- CHCHCCH* + O* → CHCCHC* + OH* on Ru(10-11): r²SCAN+rVV10//rev-vdW-DF2 (remark: the same calculation in rev-vdW-DF2 missed its lab check) reaction barrier referenced to the separately adsorbed reactants 1.49 eV
- CH3CHC(C)O* + O* → CH2CHC(C)O* + OH* on Mo(321): rev-vdW-DF2 (remark: this method missed its lab check) reaction barrier referenced to the separately adsorbed reactants 1.41 eV